DFT results

Sc<sub>2</sub>InGaO<sub>6</sub> in P-3m1 / MACE-MPA-0+D3(BJ) (machine-learned potential) / bulk elastic modulus: 155 GPa
C15 NaAu<sub>2</sub>, under an applied pressure of 2.5 GPa / MACE-MPA-0 (machine-learned potential) / bulk elastic modulus: 71 GPa
Hf<sub>2</sub>Si<sub>2</sub>PI in P4mm / SevenNet-0 (machine-learned potential) (remark: doubtful: it relaxed to a cell whose proportions differ from the given one's by over 8%) / bulk elastic modulus: 59 GPa
Mn<sub>3</sub>Ni<sub>3</sub>Sn<sub>2</sub> in Amm2 / SevenNet-l3i5 (machine-learned potential) / bulk elastic modulus: 135 GPa
lonsdaleite (C) in P63/mmc / DFT (r2SCAN) / bulk elastic modulus: 451 GPa; vs measured: C (diamond, Fd-3m): bulk modulus 443 GPa
hexagonal ThRb2F6 in P-62m / SevenNet-0 (machine-learned potential) / bulk elastic modulus: 41 GPa
NaSbSe2 in R-3m / SevenNet-0 (machine-learned potential) / bulk elastic modulus: 37 GPa
K<sub>2</sub>CuCl<sub>4</sub> in P4/mmm / PET-OMat-S+D3(BJ) (machine-learned potential) (remark: not the ground state) / bulk elastic modulus: 15 GPa
TiVSi<sub>4</sub> in Amm2 / PET-OMat-S (machine-learned potential) / bulk elastic modulus: 142 GPa
Mn<sub>6</sub>IrNi in P-6m2 / MACE-MPA-0 (machine-learned potential) / bulk elastic modulus: 152 GPa
InBP<sub>2</sub> in P-4m2 / DFT-PBEsol / bulk elastic modulus: 101 GPa
GaAl<sub>2</sub>P<sub>3</sub> in P3m1 / PET-OMat-S (machine-learned potential) / bulk elastic modulus: 80 GPa